DFT results

(Zn, Ti)-codoped w-GaN with Zn on 16.7% and Ti on 16.7% of cation sites, uniform switching path through layered-hexagonal, (0001) film, ε_biax = +2%, one quasirandom Ga32Zn8Ti8N48 cell by r2SCAN+rVV10 (remark: not checked against measurements) -> switching barrier 311.5 meV per formula unit, energy of the reversed state relative to the start, with the dopants left in place -0.4 meV per formula unit, spontaneous polarization (half the charge switched along c) 122.2 μC/cm²
zirconium disilicide (Cmcm, #63), Fe diffusion via vacancies, substitutional on the Zr site, bound to V_Zr, lattice parameters c < a < b by DFT-r2SCAN (remark: this method missed its lab check; may not be converged with the cell's size) -> activation energy of diffusion at a fixed vacancy concentration 3.01 eV
platinum (Fm-3m, #225), [010]-oriented step edge on the (100) face, 1 ML high, unreconstructed by LDA on rescaled PBEsol geometries (remark: the same calculation in r2SCAN+rVV10 missed its lab check) -> step formation energy per length (extrapolated to an isolated step from terraces 5.9 to 13.7 Å wide) 64.8 meV/Å
second transition state in the aqueous cleavage of the Si-N bond of Si(OSi(OH)3)(OH)2-NHSiH3 (a cluster model of nitride with silica on it) by water (helped by NH3), 3 further explicit waters, etchant at 1 mol/L, associative path; at this point: H transfer by B3LYP-D4/C-PCM -> Si-N distance (bond to the leaving group) 1.890 Å, magnitude of the imaginary frequency 1085 cm-1